Formula; Symmetry; Functional; Volume [Å³/atom]
SiNH6F; R3m; HSE06+D3; 10
PbGe; P3m1, #156; LAK; 34